Simulation summary

Within PBEsol+DMFT, FeIrZr (space group #74) is found to have a largest lasting moment of a d shell in the paramagnet of 1.449 μB, a largest instantaneous moment of a d shell of 2.224 μB and a mass enhancement of the quasiparticles of 2.929.
Within PBEsol+DMFT, a (110) slab of HfIrSn (roughly 9 Å in thickness, outermost Ir sites occupied by Ru) is found to have a largest lasting moment of a d shell in the paramagnet of 0.112 μB, a largest instantaneous moment of a d shell of 1.463 μB and a mass enhancement of the quasiparticles of 1.052.
Within PBEsol+DMFT, Ni₂P₂Sr(100) surface (space group #139) (3.9 Å thick) is found to have a largest lasting moment of a d shell in the paramagnet of 0.035 μB and a largest instantaneous moment of a d shell of 0.984 μB.
Within PBEsol+DMFT, a manganese dopant on a vanadium site (Mn_{V}) in B2 RuV (space group #221) (dopant: Mn, 12.5%) is found to have a largest lasting moment of a d shell in the paramagnet of 3.728 μB and a largest instantaneous moment of a d shell of 3.868 μB.